Crystal  Symmetry  System  Method  Remark  Result
Zr₂AgCuSi₄  P4̄m2  Cd at the Ag position, 1 in 4  DFT-PBEsol  -  electronic DOS in a window of about ±0.4 eV centered on the Fermi energy 0.314 states/eV per atom
BaTi₂As₂O  P4/mmm  -  DFT-PBEsol  -  electronic DOS in a window of about ±0.4 eV centered on the Fermi energy 0.617 states/eV per atom
Fe₆PtAu  P4/mmm  neutral Au on the Fe site (next to 8 Fe and 4 Pt), 32-atom cell  r²SCAN+rVV10  -  electronic DOS in a window of about ±0.4 eV centered on the Fermi energy 0.730 states/eV per atom; spin polarization near E_F -65.72 %; net spin magnetic moment per cell 67.81 Bohr magnetons; largest on-site spin moment 2.989 Bohr magnetons
Zr3CN  R3c  neutral Zr vacancy, 30-atom cell  DFT-PBE  -  electronic DOS in a window of about ±0.4 eV centered on the Fermi energy 0.607 states/eV per atom
LiIn  Pm-3m  neutral Li-on-In antisite, 32-atom cell  DFT-PBEsol  -  electronic DOS in a window of about ±0.4 eV centered on the Fermi energy 0.317 states/eV per atom
TiVFe₂  P4/mmm  under +1% of biaxial strain in the (001) plane  DFT (r2SCAN)  doubtful  electronic DOS in a window of about ±0.4 eV centered on the Fermi energy 0.675 states/eV per atom; spin polarization near E_F 33.27 %; largest on-site spin moment 1.536 Bohr magnetons
rutile-type iridium oxide  -  neutral Ir-site vacancy, 24-atom cell  DFT-PBEsol  -  electronic DOS in a window of about ±0.4 eV centered on the Fermi energy 0.543 states/eV per atom
Sm-type lithium  -  (112̄0) surface, 7.7 Å film  vdW-DF-cx  -  electronic DOS in a window of about ±0.4 eV centered on the Fermi energy 0.485 states/eV per atom